DFT results

According to r²SCAN, a Zn atom (bonded to 4 O; to 5 O without the defect; 2.38 Å from the defect) at an O vacancy (charge +2; the missing O was bonded to 2 In, 1 Ga and 1 Zn; nearest metals Ga at 2.2 Å, Zn at 2.4 Å, In at 2.4 Å, In at 3.0 Å and Zn at 3.4 Å) in InGaZnO<sub>4</sub> in the amorphous state (remark: such values missed their lab check; a learned potential made the glass) has a ⁶⁷Zn C_Q of -20.0 MHz and an EFG asymmetry parameter η of 0.87.
According to r²SCAN, a Zn atom (bonded to 4 O; 3.99 Å from the defect) at an O vacancy holding two H (charge +2; as one H on metal and a hydroxyl; the missing O was bonded to 4 In; nearest metals In at 2.0 Å, In at 2.3 Å, In at 2.4 Å, In at 2.7 Å and In at 3.6 Å) in amorphous indium gallium zinc oxide with an atomic ratio of In:Ga:Zn = 2:1:1 (remark: such values missed their lab check; a learned potential made the glass) has a ⁶⁷Zn C_Q of 18.0 MHz and an EFG asymmetry parameter η of 0.66.
At the LAK on r2SCAN geometries level, a Zn atom (bonded to 4 O; to 3 O without the defect; 3.20 Å from the defect) at an O vacancy (charge +2; the missing O was bonded to 3 Ga; nearest metals Ga at 2.3 Å, Ga at 2.6 Å, Ga at 2.8 Å, Ga at 2.8 Å and Zn at 2.9 Å) in amorphous In-Ga-Zn oxide (In:Ga:Zn = 1:3:2) (remark: such values missed their lab check; a learned potential made the glass) shows a ⁶⁷Zn C_Q of 38.4 MHz.
According to r²SCAN, a Zn atom (bonded to 4 O; 3.90 Å from the defect) at interstitial H (charge +1; as a hydroxyl; nearest metals In at 2.6 Å, In at 2.6 Å, Zn at 2.7 Å, Zn at 2.8 Å and Zn at 3.0 Å) in In-Zn-O in the amorphous phase (In:Zn at. ratio 2:1) (remark: such values missed their lab check; a learned potential made the glass; includes a lasting rearrangement of the glass) has a ⁶⁷Zn C_Q of -21.3 MHz and an EFG asymmetry parameter η of 0.10.
According to r²SCAN, a Zn atom (bonded to 4 O; 3.45 Å from the defect) at an O vacancy holding one H (charge +1; as H on metal; the missing O was bonded to 2 In, 1 Ga and 1 Zn; nearest metals In at 2.0 Å, In at 2.2 Å, Zn at 2.5 Å, Ga at 2.8 Å and Zn at 3.6 Å) in amorphous In-Ga-Zn oxide (In:Ga:Zn = 5:1:3) (remark: such values missed their lab check; a learned potential made the glass; the structure isn't a minimum in HSE06) has a ⁶⁷Zn C_Q of 17.1 MHz and an EFG asymmetry parameter η of 0.59.
At the HSE06 on r2SCAN geometries level, a Zn atom (bonded to 3 O and 1 H; to 3 O without the defect; 1.75 Å from the defect) at interstitial H (charge -1; as H on metal; nearest metals Zn at 1.7 Å, Zn at 1.7 Å, Zn at 2.9 Å, Ga at 3.0 Å and Zn at 3.3 Å) in amorphous indium gallium zinc oxide with an atomic ratio of In:Ga:Zn = 1:3:6 (remark: such values missed their lab check; a learned potential made the glass; usually not the lowest form at this charge; includes a lasting rearrangement of the glass) shows a ⁶⁷Zn C_Q of 40.9 MHz.
According to LAK on r2SCAN geometries, a Zn atom (bonded to 4 O at 1.91 to 2.05 Å) in amorphous In-Ga-Zn oxide (In:Ga:Zn = 3:1:2) (defect-free, quenched sample 7) (remark: such values missed their lab check; a learned potential made the glass) has a ⁶⁷Zn C_Q of 33.2 MHz.
According to HSE06 on r2SCAN geometries, a Zn atom (bonded to 4 O; 3.81 Å from the defect) at interstitial H (charge -1; as H on metal; nearest metals Zn at 1.7 Å, Zn at 1.7 Å, Zn at 2.6 Å, Zn at 2.6 Å and Zn at 2.7 Å) in In-Zn-O in the amorphous phase (In:Zn at. ratio 1:3) (remark: such values missed their lab check; a learned potential made the glass; usually not the lowest form at this charge) has a ⁶⁷Zn C_Q of 22.1 MHz.
According to LAK on r2SCAN geometries, a Zn atom (bonded to 4 O at 1.93 to 2.06 Å) in amorphous indium gallium zinc oxide with an atomic ratio of In:Ga:Zn = 1:2:1 (sample 1, generated by quenching, no defect introduced) (remark: such values missed their lab check; a learned potential made the glass) has a ⁶⁷Zn C_Q of -21.0 MHz.
At the LAK on r2SCAN geometries level, a Zn atom (neighbours O at 1.89, 1.99 and 2.08 Å; H at 1.56 Å; nearest metal Zn at 2.80 Å; 1.56 Å from the defect) at an O vacancy holding one H (charge -1; as H on metal; the missing O was bonded to 4 Zn; nearest metals Zn at 1.7 Å, Zn at 2.1 Å, Zn at 2.2 Å, Zn at 2.7 Å and Ga at 3.1 Å) in amorphous Ga-Zn oxide (Ga:Zn = 1:5) (remark: such values missed their lab check; a learned potential made the glass; it may ionize in a larger cell; metals trap two of the electrons, and in HSE06 such forms are almost never as stable as charge +1) shows a ⁶⁷Zn C_Q of -25.8 MHz and an EFG asymmetry parameter η of 0.41.
According to LAK on r2SCAN geometries, a Zn atom (bonded to 4 O; 3.27 Å from the defect) at an O vacancy (charge +2; the missing O was bonded to 4 Zn; nearest metals Zn at 1.9 Å, Zn at 2.3 Å, Zn at 2.3 Å, Zn at 2.6 Å and Zn at 3.1 Å) in In-Zn-O in the amorphous phase (In:Zn at. ratio 1:5) (remark: such values missed their lab check; a learned potential made the glass) has a ⁶⁷Zn C_Q of -16.0 MHz.
At the HSE06 on r2SCAN geometries level, a Zn atom (with a share of the trapped electrons; neighbours O at 1.94 and 2.10 Å; nearest metal Zn at 2.59 Å; 2.65 Å from the defect) at interstitial H (charge -1; as a hydroxyl; nearest metals Zn at 2.5 Å, Zn at 2.6 Å, In at 2.7 Å, In at 2.9 Å and Zn at 2.9 Å) in amorphous indium gallium zinc oxide with an atomic ratio of In:Ga:Zn = 2:1:3 (remark: such values missed their lab check; a learned potential made the glass; it may ionize in a larger cell; metals trap two of the electrons, and in HSE06 such forms are almost never as stable as charge +1) shows a ⁶⁷Zn C_Q of 32.7 MHz and an EFG asymmetry parameter η of 0.73.
According to r²SCAN, a Zn atom (bonded to 4 O; 3.59 Å from the defect) at an O vacancy holding two H (charge +2; as one H on metal and a hydroxyl; the missing O was bonded to 1 Ga and 3 Zn; nearest metals Ga at 1.9 Å, Zn at 1.9 Å, Zn at 2.1 Å, Zn at 2.8 Å and Zn at 3.3 Å) in Ga-Zn-O in the amorphous phase (Ga:Zn at. ratio 1:2) (remark: such values missed their lab check; a learned potential made the glass) has a ⁶⁷Zn C_Q of 27.7 MHz and an EFG asymmetry parameter η of 0.62.
According to r²SCAN, a Zn atom (with a share of the trapped electrons; neighbours O at 1.99, 2.06 and 2.18 Å; nearest metal Zn at 2.65 Å; 3.79 Å from the defect) at interstitial H (charge -1; as a hydroxyl; nearest metals Zn at 2.4 Å, In at 2.4 Å, In at 2.8 Å, Zn at 3.0 Å and In at 3.0 Å) in amorphous In-Zn oxide (In:Zn = 1:2) (remark: such values missed their lab check; a learned potential made the glass; it may ionize in a larger cell; metals trap two of the electrons, and in HSE06 such forms are almost never as stable as charge +1) has a ⁶⁷Zn C_Q of -16.2 MHz and an EFG asymmetry parameter η of 0.80.
At the LAK on r2SCAN geometries level, a Zn atom (bonded to 4 O at 1.98 to 2.15 Å) in amorphous indium gallium zinc oxide with an atomic ratio of In:Ga:Zn = 10:1:1 (sample 1, generated by quenching, no defect introduced) (remark: such values missed their lab check; a learned potential made the glass) shows a ⁶⁷Zn C_Q of 25.1 MHz.
At the LAK on r2SCAN geometries level, a Zn atom (bonded to 4 O; 3.22 Å from the defect) at interstitial H (charge -1; as H on metal; nearest metals In at 1.8 Å, Zn at 1.8 Å, In at 3.0 Å, Zn at 3.1 Å and Zn at 3.2 Å) in amorphous indium gallium zinc oxide with an atomic ratio of In:Ga:Zn = 2:1:2 (remark: such values missed their lab check; a learned potential made the glass; usually not the lowest form at this charge; the sign means little, as η is near 1) shows a ⁶⁷Zn C_Q of 22.1 MHz.